Si2CGe (Pmc21) was studied in PBE, where its density of states within about 0.4 eV of the Fermi level equals 0.104 states/eV per atom.
A neutral Sn antisite on the Ti site (SnTi) in L21 TiFe2Sn (32-atom cell, from the pure elements) was studied in rSCAN (remark: doubtful: it includes the strain energy of another functional's geometry), where its formation energy equals 2.72 eV.
K5Cl3Br2 (C2/m, #12) was studied in HSE06@PBE, where its calculated widest gap near the Fermi level equals 5.670 eV and its calculated gap between filled and empty levels equals 5.670 eV.
Within HSE06, the (110) surface of SrCa (P4/mmm) (11.5 Å film) is found to have a calculated band gap of 0.00 eV.
V3B2 (P4/mbm, #127) was studied in r2SCAN, where its density of states within about 0.2 eV of the Fermi level equals 0.330 states/eV per atom.
A (110) surface slab of PdZnAl (about 8 Å thick) was studied in optB86b-vdW, where its density of states within about 0.2 eV of the Fermi level equals 0.392 states/eV per atom.
Al2AsP(11-20) surface (P3m1, #156) (9.8 Å film) was studied in LDA, where its electron affinity equals 4.14 eV.
Within PBE, a Zn atom occupying a Li lattice site (ZnLi) in Li6NiCl8 (Fm-3m, #225) (8.33% Zn) is found to have a net spin moment of the cell of 3 μB and a largest spin moment on one atom of 1.246 μB.
GeSi3 (Pmma) was studied in HSE06@PBE, where its calculated smallest direct gap equals 1.216 eV.
The (11-20) surface of Si3Ge2Sn (P3m1) (8.0 Å film, hydrogen-capped) was studied in PET-OMAD-S (machine-learned potential), where its surface energy relative to the bulk and H2 molecules equals 0.156 J/m².
Within MACE-MPA-0+D3(BJ) (machine-learned potential), CaSn3Se2S2 (P4/mmm) is found to have a shear modulus (Hill average) of 20.89 GPa, a Young's modulus (Hill average) of 55.68 GPa and a highest zone-centre vibration of the computed cell of 193.5 cm⁻¹.
BaAl2Si2(010) surface (Pnma, #62) (8.5 Å film) was studied in PBE, where its calculated smallest direct gap equals 0.512 eV.
A neutral As vacancy defect (VAs) (next to 2 Ga and 2 In) in InGa2AlAs4 (P-4m2, #115) (64-atom cell) was studied in LDA (remark: doubtful), where its net spin moment of the cell equals 0.497 μB and its largest spin moment on one atom equals 0.088 μB.
Within PBEsol, Ga2Al3P4As (R3m, #160) is found to have a lattice constant a of 3.890 Å, a lattice constant c of 47.63 Å, a density of 3.345 g/cm³, a mean distance to the nearest neighbour of 2.370 Å and a shortest distance between two atoms of 2.356 Å.
Within PBEsol, a (10-10) surface slab of potassium hexafluororhodate(IV) (about 10 Å thick) is found to have a net magnetic moment of 0.11 μB/atom.
Within BLYP, HfTiSi4 (Amm2, #38) (remark: doubtful: it includes the strain energy of another functional's geometry) is found to have a formation energy of -0.25 eV/atom.
Within PET-MAD-S 1.6 (machine-learned potential), Nb2VN3(100) surface (Pmn2_1, #31) (8.7 Å film) is found to have a surface energy of 3.23 J/m2.
The (110) surface of zinc-blende GaP (F-43m) (13.5 Å film) was studied in CHGNet 0.3.0 (machine-learned potential), where its surface energy equals 0.41 J/m2. Measurements on it find a surface energy of 0.94 J/m² ((110) face, fracture energy, fracture experiments).
MoReS2Te2(110) surface (Imm2, #44) (15.3 Å film) was studied in r2SCAN (remark: doubtful: it includes the strain energy of another functional's geometry), where its surface energy equals 0.46 J/m2.
Within PBE+D3(BJ), a free-standing 2D crystal of NbWReS6 (Cm, #8) (2 layers) (remark: doubtful) is found to have an electron affinity of 4.37 eV.
Within PBE0@PBE, the (010) surface of ZrS2 (P21/c) (6.3 Å film) is found to have a calculated smallest direct gap of 2.757 eV.
A neutral Si vacancy defect (VSi) (site 3 of 6) in Si6CGe5 (P3m1, #156) (36-atom cell, from the pure elements) was studied in PBE, where its formation energy equals 2.15 eV.
w-boron nitride(10-10) surface (6.6 Å film) was studied in PBE, where its ionization energy equals 5.67 eV.
Within PBEsol, a neutral B interstitial in FeSi2 (P4/mmm) (24-atom cell) (remark: doubtful) is found to have a net spin moment of the cell of 0.001 μB.
Within LDA, silver sulfide(100) surface (Cmcm, #63) (9.3 Å film) is found to have a calculated smallest direct gap of 1.514 eV. When bulk Ag2S (P21/c) is measured, the band gap is 1.14 eV.
Within PBEsol, PtNi2(10-11) surface (P-3m1, #164) (8.5 Å film) is found to have a net magnetic moment of 0.56 μB/atom.
Within HSE06@PBE, In2O3 (Pbcn) is found to have a calculated smallest direct gap of 2.486 eV. As measured, In2O3 (Ia-3) has a band gap of 2.7 eV.
Within revPBE, rock-salt sodium fluoride is found to have a mean electron effective mass of 0.58 m_e.
Within GW (G0W0@PBE), BaPbAlTaO6 (F-43m, #216) is found to have a calculated band gap of 4.55 eV.
Within PW91, CoNi2Si6(100) surface (Immm, #71) (3.8 Å film) (remark: doubtful) is found to have a density of states within about 0.2 eV of the Fermi level of 0.288 states/eV per atom.
Within PBEsol, PbGe(110) surface (F-43m, #216) (6.8 Å film) (remark: doubtful: it includes the strain energy of another functional's geometry) is found to have a surface energy of 0.59 J/m2.
cubic zirconium nitride(110) surface (11.2 Å film) was studied in WC, where its density of states within about 0.2 eV of the Fermi level equals 0.402 states/eV per atom.